Compound	Space group	System	Functional	Remark	Result
Ti-O bond scission in Ti(OSiH3)2(OH)-OSiH3 (Ti silicate cluster model) by aqueous HF in the presence of H3O⁺	-	3 additional explicit water molecules, 1 M preassociated etchant, incoming ligand binds to the metal first	ωB97M-V/SMD//B3LYP-D4	this method missed its lab check; the change with temperature is unreliable; the metal has fewer neighbors than in many solids, so may react far more easily than its film; the metal may hold too few waters; ωB97M-V's barriers on metals are below measured ones; forms with a further bridge, which can be much lower, were left out	free energy of activation ΔG_act (80 °C, max. rise from reactants or any prior minimum) 38.0 kJ/mol; log10 of the per-bond transition state theory rate in s⁻¹ at 80 °C with 1 M preformed etchant complex 7.2
Ti2CN	I41/amd	K on Ti's site, an ordered alloy	optB86b-vdW on r²SCAN geometries	not checked against measurements	solution energy of K relative to bulk K and bulk Ti 8.70 eV